Computed values

We ran PBEsol ΔSCF on r2SCAN+rVV10 geometries on a surface O atom (bonded to 3 Ru, and to Mo of the adsorbate; level with the adsorbate-free surface's top heavy atom) beside intact adsorbed MoCl5 on Ru(0001)-p(2×2)-O (θ = 1/4, hcp sites) (adsorbed at an areal density of 0.99/nm²) (remark: its lab check passed, but had no case like this; at best metastable, as a reacted form is lower) and found that its core-level O 1s binding energy (from the Fermi level, calibrated to one measured line) is 531.22 eV.
When a surface O atom (bonded to 3 Al; 2.4 Å below the surface's top heavy atom; one of 14 alike) of hydroxylated α-Al2O3(0001), with 5.1 terminal OH and 5.1 bridging OH per nm² is calculated with PBEsol ΔSCF on r2SCAN+rVV10 geometries, the core-level O 1s binding energy (from the vacuum level, calibrated to one measured line) is 536.27 eV and the core-level O 1s binding-energy shift (relative to the substrate's own line) is -0.24 eV.
We ran HSE06 ΔSCF on r2SCAN+rVV10 geometries on an O atom (bonded to Mo, and to Hf of the surface) of intact adsorbed MoO2Cl2 on amorphous HfO2 with a surface OH density of 6.7 nm⁻² (adsorbed at an areal density of 0.84/nm²) (remark: its lab check passed, but had no case like this; one small patch, and a learned potential made the glass) and found that its core-level O 1s binding energy (from the vacuum level of the adsorbate-free surface, calibrated to one measured line) is 535.61 eV and its core-level O 1s binding-energy shift (relative to the substrate's own line) is 1.26 eV.
When an O atom (in Cl3H2HfO3Sn; bonded to H and Sn; accepting an H bond from O) of the adsorbed product of the step Sn-O-H* + HfCl4 → Sn-O-HfCl3* + HCl (earlier: SnCl4 binds at O-H and loses Cl as HCl, then H2O replaces the grafted group's Cl with OH, releasing HCl (three times)) on SiO2(101) (α-cristobalite, single SiOH: 4.9 nm⁻²) (adsorbed at an areal density of 0.61/nm²) is calculated with PBEsol ΔSCF on r2SCAN+rVV10 geometries (remark: its lab check passed, but had no case like this; the product may have lower forms), the core-level O 1s binding energy (from the vacuum level of the adsorbate-free surface, calibrated to one measured line) is 538.62 eV and the core-level O 1s binding-energy shift (relative to the substrate's own line) is 0.68 eV.
We ran r2SCAN ΔSCF on r2SCAN+rVV10 geometries on a surface O atom (bonded to 4 Zr; 2.6 Å below the surface's top heavy atom; one of 8 alike) of hydroxylated monoclinic ZrO2(001), with 7.5 bridging OH per nm² (remark: its lab check passed, but had no case like this) and found that its core-level O 1s binding energy (from the vacuum level, calibrated to one measured line) is 535.42 eV, its core-level O 1s binding-energy shift (relative to the substrate's own line) is 0.39 eV, its initial-state part of the O 1s shift (relative to the substrate's own line) is 0.25 eV and its final-state (screening) part of the O 1s shift (relative to the substrate's own line) is 0.14 eV.
When a surface O atom (bonded to Si, and to Hf of the adsorbate; accepting an H bond from N; level with the adsorbate-free surface's top heavy atom) beside the adsorbed product of the step O-H* + Hf(NMe2)4 → O-Hf(NMe2)3* + HNMe2 on β-Si3N4 (0001) with surface densities of 6.0 nm⁻² for OH and 6.0 nm⁻² for NH (adsorbed at an areal density of 0.67/nm²) is calculated with HSE06 ΔSCF on r2SCAN+rVV10 geometries (remark: its lab check passed, but had no case like this; the surface is metastable, as it has a lower form; the product may have lower forms), the core-level O 1s binding energy (from the vacuum level of the adsorbate-free surface, calibrated to one measured line) is 536.32 eV.
We ran PBEsol ΔSCF on r2SCAN+rVV10 geometries on an O atom (bonded to Ti of the surface; one of 3 alike) of reacted O3 (split into 3 × O (on Ti)) on bare TiN(100) (coverage 0.86 per nm²) (remark: its lab check passed, but had no case like this; other products may be lower) and found that its core-level O 1s binding energy (from the Fermi level, calibrated to one measured line) is 528.83 eV.
When an O atom (in H2O; bonded to 2 H, and to Rh of the surface) of reacted H2O2 (split into O (on Rh) and H2O (on Rh)) on adsorbate-free Rh(111) (adsorbed at an areal density of 1.01/nm²) is calculated with PBEsol ΔSCF on r2SCAN+rVV10 geometries (remark: other products may be lower), the core-level O 1s binding energy (from the Fermi level, calibrated to one measured line) is 533.01 eV.
When an O atom (bonded to H and C, and to Si of the surface; donating an H bond to O) of intact adsorbed hexafluoroacetylacetone (enol) on bare NiSi (010) substrate (Pnma axes, b < a, c) (adsorbed at an areal density of 0.89/nm²) is calculated with RPBE ΔSCF on r2SCAN+rVV10 geometries (remark: its lab check passed, but had no case like this; the thin slab distorts; the surface is metastable, as it has a lower form), the core-level O 1s binding energy (from the Fermi level, calibrated to one measured line) is 533.62 eV.
We ran PBEsol ΔSCF on r2SCAN+rVV10 geometries on an O atom (bonded to C and Ti; one of 2 alike) of intact adsorbed Ti(OMe)4 on clean Si(100)-p(2×2) with buckled dimers (adsorbed at an areal density of 0.85/nm²) (remark: its lab check passed, but had no case like this; less sure, as electrons probably drifted into a level that the hole pulls down) and found that its core-level O 1s binding energy (from the vacuum level of the adsorbate-free surface, calibrated to one measured line) is 536.83 eV.
When an O atom (bonded to W, and to Al and Ru of the surface) of intact adsorbed WOCl4 on bare RuAl (110) substrate (adsorbed at an areal density of 1.00/nm²) is calculated with RPBE ΔSCF on r2SCAN+rVV10 geometries (remark: its lab check passed, but had no case like this; at best metastable, as a reacted form is lower), the core-level O 1s binding energy (from the Fermi level, calibrated to one measured line) is 530.81 eV.
We ran r2SCAN ΔSCF on an O atom (bonded to 3 Hf at 2.02 to 2.16 Å; 2.7 Å from the defect's centre; 4.4 Å into the monoclinic HfO2(010) from the electrode's outer plane) at C on O's site (2.2 Å into the monoclinic HfO2(010) from the electrode's outer plane) in a stack of m-phase HfO2(010) film between TiN(001) contacts with 3.7 added oxygen atoms per square nanometer (remark: atoms' shifts narrowly missed their lab check; one small model of the interface; the oxide's binding energies are probably too high) and found that its core-level O 1s binding energy (from the Fermi level, calibrated to one measured line) is 530.25 eV.
We ran HSE06 ΔSCF on r2SCAN+rVV10 geometries on a surface O atom (bonded to H and 2 Zn; accepting an H bond from O; 0.1 Å above the adsorbate-free surface's top heavy atom) beside reacted EtOH (split into C2H5O (on Zn) and H (on O)) on hydroxylated wurtzite ZnO(0001) with a bridging OH density of 5.6 × 10¹⁴ cm⁻² (adsorbed at an areal density of 0.92/nm²) (remark: the slab has an unscreened polarization field; the slab's own field lowers the top's lines by roughly 0.2 eV against the substrate's; other products may be lower) and found that its core-level O 1s binding energy (from the vacuum level of the adsorbate-free surface, calibrated to one measured line) is 534.64 eV and its core-level O 1s binding-energy shift (relative to the substrate's own line) is 1.53 eV.
When an O atom (bonded to S, and to Cu of the surface) of intact adsorbed MeSO3H on adsorbate-free Cu(111) (adsorbed at an areal density of 1.14/nm²) is calculated with r2SCAN ΔSCF on r2SCAN+rVV10 geometries (remark: its lab check passed, but had no case like this), the core-level O 1s binding energy (from the Fermi level, calibrated to one measured line) is 532.19 eV.
When an O atom (bonded to C; one of 6 alike) of gaseous dicobalt hexacarbonyl tert-butylacetylene (CCTBA) (isolated-molecule calculation) is calculated with PBEsol ΔSCF on r2SCAN+rVV10 geometries, the core-level O 1s binding energy (from the vacuum level, calibrated to one measured line) is 539.51 eV and the core-level O 1s binding-energy shift (relative to O bonded to 2 H in gaseous H2O) is -0.39 eV.
We ran RPBE ΔSCF on r2SCAN+rVV10 geometries on an O atom (in C5MoO5; bonded to C; one of 5 alike) of reacted Mo(CO)6 (split into C5MoO5 (on Co and Si) and CO (on Co)) on CoSi2(111) (bare, Si-Co-Si termination) (adsorbed at an areal density of 0.91/nm²) (remark: its lab check passed, but had no case like this; other products may be lower; a charge-transfer final state, so the main line may lie higher) and found that its core-level O 1s binding energy (from the Fermi level, calibrated to one measured line) is 532.46 eV.